Simulation summary

- Mn2FeGe (space group #40), -1.5% [001] uniaxial strain: DFT-PBE total magnetic moment per atom 1.23 μ_B/atom